DFT results

r2SCAN+rVV10 run on Hg8Cd7RhTe8Se8 (space group P1, no. 1) finished: volume per atom = 31 A^3/atom
r2SCAN run on (112)-oriented Ir2NbAl surface (space group I4/mmm, no. 139) finished: work function = 4.6 eV
r2SCAN+rVV10 run on (11-1)-oriented BaSr2Y2Cu2PtO10 surface (space group Cm, no. 8) finished: CBM depth below vacuum (semi-local functional) = 2.85 eV, semilocal IP = 4.28 eV
r2SCAN run on Y4ZrSi3 (space group P-31m, no. 162) finished: max. atomic moment = 0.08 μ_B, magnetisation μ_0M = 0.01 T, absolute value of the spin polarization at E_F = 9 %